DFT results

When BeCu₃Se₂Te₂ in C2 is calculated with MGGAC, the D(E) averaged from about 0.4 eV below to about 0.4 eV above EF is 0.595 states/eV per atom.